Simulation summary

crystal	case	theory	remark	⁶⁷Zn quadrupole coupling constant (C_Q) [MHz]
non-crystalline In–Ga–Zn oxide with [In]:[Ga]:[Zn] = 5:1:6	Zn atom (bonded to 4 O; to 5 O without the defect; 3.42 Å from the defect) at interstitial H (charge -1; as a hydroxyl; nearest metals Zn at 2.3 Å, In at 2.6 Å, In at 2.8 Å, Zn at 2.9 Å and In at 2.9 Å)	HSE06 on r²SCAN geometries	such values missed their lab check; a learned potential made the glass; it may ionize in a larger cell; metals trap two of the electrons, and in HSE06 such forms are almost never as stable as charge +1	32.7